First-principles data

compound & system & method & remark & result \\
\hline
W_Zn-doped MgZnO$_2$ (Pmc21) at 12.5% site fraction, 2.6×10²¹ W/cm³ & ordered alloy, charge-neutral dopants repeated periodically, cell at the pristine-host r2SCAN lattice, dopant site symmetry m (Cs), spin-orbit omitted & HSE06 on r²SCAN geometries & not checked against measurements; the host is distorted throughout the cell; another form is close in energy, and other methods may prefer it; the valence band edge is ill-defined & shift of the lowest majority-spin VBM-derived level upon doping -0.539 eV; majority-spin spectral weight of the lowest VBM sublevel 15 %; change in energy with doping of the next-to-lowest level split from the top of the valence band, for majority spin -0.072 eV; majority-spin spectral weight carried by the second-lowest level arising from the splitting of the valence band maximum (VBM) 40 % \\
heavily oxygen-doped SiGe (F-43m, 1.5×10²¹ dopant atoms/cm³ on 6.25% of the germanium sites) & ordered alloy, periodic array of neutral dopants, at the undoped r2SCAN lattice, site symmetry mm2, no spin-orbit coupling & r2SCAN & not checked against measurements; the host is distorted throughout the cell; its carriers are neither clearly free nor bound; the valence band edge is ill-defined & doping-induced shift of the lowest sublevel of the split valence band edge -0.399 eV; weight of the lowest split VBM level in the spectral function 37 %; energy of the second-lowest VBM-derived level in the doped crystal relative to the undoped VBM 0.118 eV; spectral weight of the second-lowest sublevel of the split valence band edge 26 %; energy shift with doping of the third-lowest level split from the valence band edge 0.935 eV; spectral weight of the third-lowest component of the split valence band edge 16 % \\
Fd-3m diamond doped to a level of 1.4×10²¹/cm³ by replacing 0.781% of its C with Sn & non-SOC calculation, ordered array of neutral impurities, host at its undoped r2SCAN lattice constants & HSE06 on r²SCAN geometries & not checked against measurements & doping-induced shift of the lowest sublevel of the split valence band edge -0.580 eV; weight of the lowest split VBM level in the spectral function 38 %; energy of the second-lowest VBM-derived level in the doped crystal relative to the undoped VBM 0.416 eV; spectral weight of the second-lowest sublevel of the split valence band edge 59 % \\
cubic BN (F-43m) with Mg on 1.56% of the B sites (1.3×10²¹ cm⁻³) & periodic array of neutral dopants, at the undoped r2SCAN lattice, no spin-orbit coupling & HSE06 on r²SCAN geometries & not checked against measurements; its carriers are neither clearly free nor bound; the valence band edge is ill-defined & doping-induced shift of the lowest level of the split valence band edge (minority spin) -0.282 eV; lowest E$_v$ sublevel spectral weight (minority spin) 50 %; ΔE$_{VBM}$ (doped − undoped, 2nd-lowest sublevel, minority spin) 0.449 eV; minority-spin spectral weight of the second-lowest level of the split valence band edge 48 % \\
Fd-3m Ge_(1−x)Mn_x with x = 1.56% (6.8×10²⁰ substitutional Mn atoms per cm³) & periodically repeated neutral dopants, lattice constants fixed at the undoped r2SCAN values, no SOC, L-point conduction band edge & TASK on r²SCAN geometries & not checked against measurements; its carriers are neither clearly free nor bound; the valence band edge is ill-defined & shift of the lowest majority-spin VBM-derived level upon doping -0.620 eV; majority-spin spectral weight of the lowest VBM sublevel 27 %; change in energy with doping of the next-to-lowest level split from the top of the valence band, for majority spin 0.430 eV; majority-spin spectral weight carried by the second-lowest level arising from the splitting of the valence band maximum (VBM) 71 % \\
cubic BN (F-43m) with C at 1.56% of the N positions and a dopant density of 1.3 × 10²¹ /cm³ & non-SOC calculation, ordered array of charge-neutral dopants, undoped r2SCAN cell parameters, dopant point group 3m & r2SCAN & not checked against measurements; another form is close in energy, and other methods may prefer it & doping-induced shift of the lowest level of the split valence band edge (minority spin) -0.631 eV; lowest E$_v$ sublevel spectral weight (minority spin) 7 %; ΔE$_{VBM}$ (doped − undoped, 2nd-lowest sublevel, minority spin) -0.252 eV; minority-spin spectral weight of the second-lowest level of the split valence band edge 21 %; shift of the third-lowest sublevel of the split valence band maximum upon doping, minority-spin channel 0.144 eV; spectral weight of the third-lowest split valence-band-edge level in the minority-spin channel 59 % \\
antimony-doped 2H-MoTe$_2$ (P63/mmc) at a doping level of 5.4×10²⁰ atoms/cm³ (2.08% Te-site substitution) & neutral dopants periodically arranged in the layered bulk, cell fixed to the undoped r2SCAN+rVV10 one, spin-orbit interaction omitted & TASK on r²SCAN+rVV10 geometries & not checked against measurements & doping-induced shift of the lowest sublevel of the split valence band edge -0.369 eV; weight of the lowest split VBM level in the spectral function 9 %; energy of the second-lowest VBM-derived level in the doped crystal relative to the undoped VBM 0.079 eV; spectral weight of the second-lowest sublevel of the split valence band edge 90 % \\
3C-SiC (F-43m) with Pb on 6.25% of the Si sites (3.0×10²¹ cm⁻³) & periodic array of neutral dopants, at the undoped r2SCAN lattice, no spin-orbit coupling & TASK on r²SCAN geometries & not checked against measurements & doping-induced shift of the lowest sublevel of the split valence band edge -0.881 eV; weight of the lowest split VBM level in the spectral function 10 %; energy of the second-lowest VBM-derived level in the doped crystal relative to the undoped VBM 0.056 eV; spectral weight of the second-lowest sublevel of the split valence band edge 82 % \\